rev-vdW-DF2//r²SCAN+rVV10 run on (0001)-oriented α-quartz (SiO2) with 9.7 × 10¹⁴ geminal surface hydroxyls per cm², etch step (*O)2SiF2 + PF5(g) → (*O)SiF3 + *OPF4 (PF5 breaking the Si-O back bond), 1.44 nm² cell (remark: r2SCAN+rVV10 missed its lab check on barriers) finished: Ea (from the adsorbed state) = 3.03 eV, ΔE‡ measured from the separated reactants = 2.67 eV, reverse activation energy = 0.46 eV, overall barrier height (largest energy of any state relative to any preceding state) = 3.03 eV
optB88-vdW//r²SCAN+rVV10 run on clean W(110), reaction Mo(PhEt)2 → C16H19Mo* + H* (by C-H scission; Mo(PhEt)2 = bis(ethylbenzene)molybdenum) at a full inhibitor layer of aniline (bound by aniline → C6H6N* + ½ H2; 2.0 per nm²), less one molecule per cell,, 1.48 nm² cell (remark: not checked against measurements) finished: activation barrier relative to the adsorbed state = 0.46 eV
HSE06-D3(BJ)//r²SCAN+rVV10 run on amorphous HfO2 with 6.7 OH per 100 Å² of surface, reaction C2H5* → C2H4 + H* at a full inhibitor layer of iodoethane (bound by EtI → C2H5* + I*; 1.7 per nm²), 1.19 nm² cell (remark: r2SCAN+rVV10 missed its lab check on layers' densities and losses; one patch of a glass that a learned potential made) finished: ΔE‡ = 2.23 eV, energy of reaction to the adsorbed products = 1.12 eV, reaction energy to the separated products = 1.66 eV, desorption energy of the gaseous by-product = 0.55 eV
HSE06-D3(BJ)//r²SCAN+rVV10 run on Si(001)-(2×1)-H surface, reaction H* + H* → H2(g) (recombinative desorption) at the two atoms of one dimer (Si-H and Si-H), 2.36 nm² cell (remark: r2SCAN+rVV10 missed its lab check on barriers) finished: E_act = 2.65 eV, barrier for the back reaction of the adsorbed products = 0.53 eV
HSE06-D3(BJ)//r²SCAN+rVV10 run on amorphous Si3N4 with 4.3 NH2 and 4.3 NH per nm², reaction C5H7O2* + H* → Hacac at a full inhibitor layer of acetylacetone (enol) (bound by Hacac + NH2* → C5H7O2* + NH3; 3.4 per nm²), 1.16 nm² cell (remark: r2SCAN+rVV10 missed its lab check on layers' densities and losses; a higher saddle may lie on the way; from a constrained structure, not a true saddle; its edge-sharing tetrahedra may be unusually reactive; one patch of a glass that a learned potential made; the slab has a lower form) finished: ΔE‡ = 4.41 eV
rev-vdW-DF2//r²SCAN+rVV10 run on bare TiN(100), etch step *Ti + *NH2 + HBr(g) → *Ti-Br + NH3(g) (HBr turning NH2 into NH3; once the site has reacted with 2 HBr), 1.16 nm² cell (remark: not checked against measurements; a barrierless path may exist) finished: forward activation energy, relative to the initial state (IS) = 0.48 eV, energy of the TS referenced to the separated reactants = -0.36 eV, ETS − E_products(ads) = 1.86 eV, overall barrier including desorption (largest rise from any state to a later one) = 0.92 eV
HSE06-D3(BJ)//r²SCAN+rVV10 with a ωB97M-V cluster correction run on otherwise H-covered Ge(001) with a (2×1) reconstruction, reaction SbH3(g) → SbH2* + H* (dissociative adsorption) at the two atoms of one dimer (bare Ge and bare Ge), 2.56 nm² cell (remark: r2SCAN+rVV10 missed its lab check on barriers) finished: Ea from the adsorbed state = 0.76 eV, apparent barrier referenced to separated reactants = -0.11 eV, reverse activation energy = 2.12 eV
PBE0-D3(BJ) on r²SCAN+rVV10 geometries run on Al2SiO5 in non-crystalline form, reaction Si-O + HF → Si-F + H-O of one molecule with one Si-O bond, at one 1.63 Å bond picked as typical, with the attacked Si bonded to 4 O, and the leaving O to 2 Si at an angle of 170° to the bond (remark: barely checked against measurements; a learned potential made the glass; other bonds change too; probably about 0.2 eV too low, to judge by coupled cluster on molecules; the search is unsure in glasses with a metal; the highest of 2 saddles; includes the molecule's move from another atom, where it may react more easily) finished: transition-state energy above the molecule's lowest state beside the bond = 1.30 eV
RPBE//r²SCAN+rVV10 run on Cl-covered Ru(0001) (4.0 Cl atoms per nm² on the terrace), etch step *RuCl2 + *Cl → RuCl3(g) (the Ru is an adatom, and takes Cl from the terrace), 1.01 nm² cell (remark: not checked against measurements; a structure isn't fully relaxed; its electronic state is in doubt; other bonds change too) finished: E_act = 0.90 eV, ETS − E_products(ads) = 0.47 eV
HSE06-D3(BJ)//r²SCAN+rVV10 run on 2×1-reconstructed clean Si(001), reaction Si2H6(g) → Si2H5* + H* (dissociative adsorption; Si2H5 goes to the P atom and H to the Si atom) at the two atoms of one dimer (bare Si and bare P), 2.36 nm² cell (remark: r2SCAN+rVV10 missed its lab check on barriers; its electronic state is in doubt) finished: Ea from the adsorbed state = 0.60 eV, apparent barrier referenced to separated reactants = -0.14 eV, reverse activation energy = 1.67 eV, energetic span δE, max(Ej − Ei) with state j after state i = 0.60 eV
ωB97M-V//r²SCAN+rVV10 run on AlN(10-10), with one NH2 on each top Al and one H on each top N, reaction N-H* + N-AlMeCl* → (N)2AlCl* + CH4 (later ligand exchange; following N-H* + AlMe2Cl → N-AlMeCl* + CH4; the grafted Al is bonded to one N and one NH2 of the surface), 0.93 nm² cell (remark: r2SCAN+rVV10 missed its lab check on barriers; may be largely strain) finished: E_act = 1.85 eV, barrier for the back reaction of the adsorbed products = 1.33 eV
r²SCAN+rVV10 run on fluorinated wurtzite ZnO(10-10), with 11.9 F per nm², ligand transfer F* + Hhfac → hfac* + HF, which hands hfac to a top Zn atom (originally bonded to 4 F and 1 O), 1.34 nm² cell (remark: this method missed its lab check on barriers; a lower path may exist; the saddle may be that of another motion; the surface is metastable, as it has a lower form) finished: Ea from the adsorbed state = 0.45 eV, energy of the TS referenced to the separated reactants = -0.54 eV, ETS − E_products(ads) = 0.27 eV, overall barrier including desorption (largest rise from any state to a later one) = 0.61 eV
rev-vdW-DF2//r²SCAN+rVV10 run on Cu2O(100) with 5.6 bridging OH per nm² (a model of copper's native oxide), reaction O-H* + Ru(C6H6)(chd) → O-Ru(C6H6)(chd·H)* (Ru(C6H6)(chd) = (benzene)(1,3-cyclohexadiene)ruthenium), 1.43 nm² cell (remark: r2SCAN+rVV10 missed its lab check on barriers; a lower path may exist) finished: activation barrier relative to the adsorbed state = 1.33 eV, transition-state energy referenced to the reactants at infinite separation = 0.59 eV
r²SCAN+rVV10 run on amorphous Al2O3 with 7.2 OH per 100 Å² of surface, reaction C4H10O3P* + H2 → BuPO3H2 + H* at a full inhibitor layer of butylphosphonic acid (bound by BuPO3H2 + OH* → PC4H10O3* + H2O; 5.4 per nm²), 1.11 nm² cell (remark: this method missed its lab check on layers' densities and losses; a higher saddle may lie on the way; one patch of a glass that a learned potential made; the reference surface relaxed to a lower form; the slab has a lower form) finished: activation barrier relative to the adsorbed state = 1.89 eV, transition-state energy referenced to the reactants at infinite separation = 1.84 eV
rev-vdW-DF2//r²SCAN+rVV10 run on amorphous InGaZnO4 slab with an areal density of 6.9 OH per nm², etch step *Ga + *OH + HF(g) + HF(g) → *Ga-F + HF(g) + H2O(g) (HF turning OH into H2O, with a second HF as the proton's relay, with its F going to Ga), 1.16 nm² cell (remark: not checked against measurements; a barrierless path may exist; a higher saddle may lie on the way; one patch of a glass that a learned potential made; the saddle covers only a later part of the step; the surface is metastable, as it has a lower form) finished: forward activation energy, relative to the initial state (IS) = 0.06 eV, energy of the TS referenced to the separated reactants = -1.64 eV, overall barrier including desorption (largest rise from any state to a later one) = 1.35 eV
r²SCAN+rVV10 run on clean Si(001)-(2×1) with a single subsurface Ga dopant atom just under the site, reaction AsH3(g) → AsH2* + H* (dissociative adsorption) at the two atoms of one dimer (bare Si and bare Si), 2.36 nm² cell (remark: this method missed its lab check on barriers; the adsorbed state is at another site) finished: Ea from the adsorbed state = 0.59 eV
RPBE//r²SCAN+rVV10 run on bare GaN(10-10), etch step CH3F(g) → CH3 (on 1 N) + F (on 1 Ga) (CH3F breaking its C-F bond), 0.99 nm² cell (remark: not checked against measurements) finished: Ea (from the adsorbed state) = 1.19 eV, ΔE‡ measured from the separated reactants = 1.12 eV, reverse activation energy = 3.21 eV
ωB97M-V//r²SCAN+rVV10 run on dimerized (100) face of Si0.5Ge0.5 (2×1 reconstruction, every dimer atom singly Cl-terminated), reaction Cl* + B2H6 → H* + B2H5Cl, 1.22 nm² cell (remark: r2SCAN+rVV10 missed its lab check on barriers; a lower path may exist; one random arrangement of the alloy) finished: activation barrier relative to the adsorbed state = 1.90 eV, transition-state energy referenced to the reactants at infinite separation = 1.69 eV
ωB97M-V//r²SCAN+rVV10 run on ScF3(100) slab at its fivefold-coordinated site, ligand transfer F* + AlCl(CH3)2 → CH3* + AlFCl(CH3), which hands CH3 to a top Sc atom (originally bonded to 5 F), 1.62 nm² cell (remark: r2SCAN+rVV10 missed its lab check on barriers; a higher saddle may lie on the way; a lower path may exist; the barrier may be largely the molecule's release from another site) finished: Ea from the adsorbed state = 0.71 eV, energy of the TS referenced to the separated reactants = -1.62 eV, ETS − E_products(ads) = 0.21 eV
ωB97M-V//r²SCAN+rVV10 run on amorphous MoO3 with 4.1 × 10¹⁴ OH/cm² (model of Mo native oxide), reaction C3H9OSi* + H2O → C3H10OSi + OH* at a full inhibitor layer of (dimethylamino)trimethylsilane (bound by SiMe3(NMe2) + H* → SiC3H9* + C2H7N; 2.7 per nm²), 1.46 nm² cell (remark: r2SCAN+rVV10 missed its lab check on layers' densities and losses; a higher saddle may lie on the way; one patch of a glass that a learned potential made) finished: activation barrier relative to the adsorbed state = 0.63 eV, transition-state energy referenced to the reactants at infinite separation = 0.23 eV
rev-vdW-DF2//r²SCAN+rVV10 run on OH-terminated anatase TiO2(001) with 4.7 terminal OH groups per nm², reaction (O)2TiCl2* + H2O → (O)2TiCl(OH)* + HCl (co-reactant's ligand exchange; following O-H* + TiCl4 → O-TiCl3* + HCl and then O-H* + O-TiCl3* → (O)2TiCl2* + HCl; the grafted Ti is bonded to two O of the surface), 1.28 nm² cell (remark: r2SCAN+rVV10 missed its lab check on barriers) finished: Ea from the adsorbed state = 0.54 eV, apparent barrier referenced to separated reactants = -0.11 eV, barrier for the back reaction of the adsorbed products = 0.09 eV, overall energy barrier including desorption (largest rise from any state to a later one) = 0.84 eV
RPBE//r²SCAN+rVV10 run on hydroxylated β-Ga2O3(010) surface (5.8 terminal OH nm⁻², 5.8 bridging OH nm⁻²), reaction O-H* + (O)2GaMe* → (O)3Ga* + CH4 (later ligand exchange; following O-H* + GaMe3 → O-GaMe2* + CH4 and then O-H* + O-GaMe2* → (O)2GaMe* + CH4; the grafted Ga is bonded to two O and two OH of the surface), 1.37 nm² cell (remark: r2SCAN+rVV10 missed its lab check on barriers) finished: E_act = 1.49 eV, barrier for the back reaction of the adsorbed products = 1.24 eV
ωB97M-V//r²SCAN+rVV10 with a CCSD(T) cluster correction run on otherwise H-terminated 4H-SiC(000-1) with bilayer steps, reaction CH3* → CH2* + H* (decomposition of an adsorbed fragment; the group's H moves to a surface Si atom that is two bonds from its site) at two neighbouring atoms of a step's edge (Si-CH3 and bare Si), 2.62 nm² cell (remark: r2SCAN+rVV10 missed its lab check on barriers) finished: E_act = 1.54 eV, reverse activation energy = 1.11 eV
RPBE//r²SCAN+rVV10 run on H-covered Si(001)-2×1, with one Sb atom just under the site, reaction H* + H* → H2(g) (recombinative desorption) at neighbouring atoms of two dimers in one row (Si-H and Si-H), 2.36 nm² cell (remark: r2SCAN+rVV10 missed its lab check on barriers; its electronic state is in doubt) finished: E_act = 1.42 eV, barrier for the back reaction of the adsorbed products = 0.44 eV
r²SCAN+rVV10 run on otherwise H-covered Si0.75Ge0.25(001)-2×1, strained to the lattice of Si (−1.0%), reaction SiH2Cl2(g) → SiH2Cl* + Cl* (dissociative adsorption) at the two atoms of one dimer (bare Ge and bare Ge), 2.36 nm² cell (remark: this method missed its lab check on barriers; one random arrangement of the alloy) finished: Ea from the adsorbed state = 0.32 eV, apparent barrier referenced to separated reactants = -0.09 eV, reverse activation energy = 1.55 eV, energetic span δE, max(Ej − Ei) with state j after state i = 0.32 eV